Formula; Symmetry; Case; Theory; Result
Hf3TaN4; Pmm2, No. 25; under uniaxial strain of +0.75% in the [100] direction; PBEsol; "DOS within ~0.2 eV of EF 0.308 states/eV per atom; energy relative to the unstrained structure 0.955 meV/atom; stress along the uniaxial loading direction (positive for tension) 3.735 GPa"
TaIrZn; Imm2; on the lattice of TaIrAu; optB86b-vdW; "DOS within ~0.2 eV of EF 0.754 states/eV per atom; mean Fermi velocity ⟨vF⟩ 3.571 10⁵ m/s"
ordered Hf0.5Zr0.5RuSb; P-4m2, No. 115; under uniaxial strain of +2.4% in the [110] direction; HSE06; "DOS within ~0.2 eV of EF 1.019 states/eV per atom; energy relative to the unstrained structure 5.405 meV/atom; stress along the uniaxial loading direction (positive for tension) 3.583 GPa"
TiIrCu; Cmcm; on the lattice of TiCoCu; BEEF-vdW; DOS within ~0.2 eV of EF 0.515 states/eV per atom